Calculated properties

Task: estimate the r2SCAN+rVV10 result for triclinic MgRu2O8 (P1).
Answer: field gradient Vzz (Mg) -0.97 ×10²¹ V/m², field gradient's asymmetry (Mg) 0.98, quadrupole coupling size (Mg) 4.66 MHz and highest NQR line (Mg) 1.24 MHz

Q: What does HSE give for orthorhombic Sr2BiF (Cmce)?
A: The calculated band gap is 0.77 eV.

Q: What does r2SCAN+rVV10 shifted to the HSE06 gap give for trigonal PbPaCl6 (P-31c)?
A: The onset of direct absorption at 1 per μm is 4.16 eV, the calculated onset above band gap is 1.00 eV, the onset of direct absorption at 10 per μm is 5.92 eV, the direct absorption at 589 nm is 0.00 per μm and the efficiency of an ideal solar cell 0.5 μm thick by direct absorption is 0.5 %.

Q: What does r2SCAN+rVV10 give for monoclinic Rb2Ge2S5 (C2/c)?
A: The mean Bader charge (Rb) is 0.84 e, the mean Bader charge (Ge) is 1.42 e and the mean Bader charge (S) is -0.91 e.

Task: estimate the r2SCAN+rVV10 result for Rb2Au2PuSe4 (C2/m).
Answer: energy of formation -1.07 eV/atom

Q: What does r2SCAN+rVV10 give for orthorhombic LiCO2Br (Pmmn)?
A: The mean electron mass is 0.53 m_e.

Q: What does r²SCAN give for Y2Rh3IrGe4 (P-4m2)?
A: The electrons per atom (filled shells, Ge 4s) is 1.3, the band centre from the Fermi level (filled shells, Ge 4s) is -9.88 eV, the electrons per atom (filled shells, Ge 4p) is 2.9 and the band centre from the Fermi level (filled shells, Ge 4p) is -4.18 eV.

Q: What does r2SCAN shifted to the HSE06 gap with spin–orbit coupling give for rhombohedral Na2TlAcBr6 (R3)?
A: The refractive index at 589 nm (across c) is 1.89 and the refractive index at 589 nm (along c) is 1.86.